| Compound | Symmetry | Case | Theory | Remark | Result |
|---|---|---|---|---|---|
| IrBa3O6 (010) surface | C2/m | 12.0 Å thick | r2SCAN | not the ground state | largest spin moment on one atom 1.355 μB |
| VMgO3 | Cmcm | substitutional bismuth impurity at the vanadium site, 1 in every 8 substituted | LDA | doubtful: it includes the strain energy of another functional's geometry | substitution energy 4.04 eV |
| Sc2Sr2O5 (010) surface | C2/m | 6.2 Å thick | HISS | - | theoretical band gap 4.56 eV |
| ZnBa2NAs (010) surface | P21/m | 8.3 Å thick | HSE06 | - | electron affinity 1.86 eV |
| V2CaO6 | C2/m | substitutional germanium impurity at the oxygen site (site 3 of 3), 1 in every 18 substituted | r²SCANh | - | theoretical gap between filled and empty levels 1.827 eV; net spin moment of the cell 4 μB |
| Ga2MnWO8 | Cmmm | Sn substituting for Ga, 1 in 8 | HSE06 | - | theoretical widest gap near the Fermi level 1.397 eV; theoretical gap between filled and empty levels 0.000 eV; net spin moment of the cell 13 μB; largest spin moment on one atom 2.929 μB |
| BaYB12 | Fm-3m | neutral Y interstitial, 56-atom cell | r2SCAN | - | density of states within about 0.4 eV of the Fermi level 0.120 states/eV per atom |
| Al8Co2Fe | Immm | neutral vacancy on the cobalt sublattice, periodic cell with 33 atoms | PBEsol+DMFT | not the ground state | largest lasting moment of a d shell in the paramagnet 0.639 μB; largest instantaneous moment of a d shell 1.741 μB |
| In2Ag3Au2 | C2/m | substitutional copper impurity at the silver site (next to 5 Ag, 4 Au and 3 In), 1 in every 12 substituted | r2SCAN | - | lattice constant a 9.723 Å; lattice constant b 3.861 Å; lattice constant c 7.006 Å; mean distance from the doped site to its 12 nearest neighbours 2.918 Å; change in volume per atom -0.882 % |
| Ru3MoTi4 | P4/mmm | - | PBEsol | - | density of states within about 0.4 eV of the Fermi level 0.570 states/eV per atom |
| Ru2Co3Mn | Amm2 | - | LDA | - | density of states within about 0.4 eV of the Fermi level 1.266 states/eV per atom |
| Ga2In2PAs3 | C2 | substitutional tellurium impurity at the arsenic site (site 1 of 2), 1 in every 12 substituted | HSE06 | doubtful: the k-mesh, or the interpolation on it, may be too coarse | theoretical widest gap near the Fermi level 0.830 eV |
| Cu3Au4 (100) surface | I4/mmm | 5.8 Å thick | r2SCAN | - | work function 4.75 eV |
| SnNb8 (110) surface | I4/mmm | 13.9 Å thick | HSE06 | - | theoretical band gap 0.00 eV |
| LaRuAsO | P4/nmm | (100) surface, 8.2 Å film | LDA | - | density of states within about 0.2 eV of the Fermi level 0.476 states/eV per atom |
| MnMg15 | P-6m2 | - | r2SCAN | - | density of states within about 0.4 eV of the Fermi level 0.400 states/eV per atom; spin polarisation near the Fermi level -11.71 %; largest spin moment on one atom 4.407 μB |
| Zn3CdSe4 | Pmm2 | substitutional indium impurity at the zinc site (site 2 of 2), 1 in every 12 substituted | HSE06 | doubtful: it includes the strain energy of another functional's geometry | substitution energy 1.65 eV |
| Al4RhRu3 | I4/mmm | - | HISS | - | theoretical band gap 0.00 eV |
| Al3Ni2Pt | P4/mmm | - | HSE06 | - | density of states within about 0.4 eV of the Fermi level 0.298 states/eV per atom |
| InGaAs2 (110) surface | Pmc21 | 10.7 Å thick | r2SCAN | - | electron affinity 4.04 eV |
| Mg3MnO4 | I4/mmm | (100) surface, 6.4 Å film | BEEF-vdW | not the ground state | largest spin moment on one atom 4.446 μB |
| Al9CoRuMo | R3 | substitutional iron impurity at the cobalt site, 1 in every 4 substituted | r2SCAN | - | lattice constant a 4.865 Å; lattice constant c 25.45 Å; mean distance from the doped site to its 12 nearest neighbours 2.703 Å |
| Ta2Ti3Ge3 | P63/mcm | neutral vacancy on the germanium sublattice, 32-atom cell, chemical potentials of the pure elements | PBEsol | - | formation energy 3.84 eV |
| Au4Mg6Sr | P-6m2 | neutral magnesium-on-gold antisite defect (9-fold site), periodic cell with 33 atoms | HISS | - | density of states within about 0.4 eV of the Fermi level 0.382 states/eV per atom |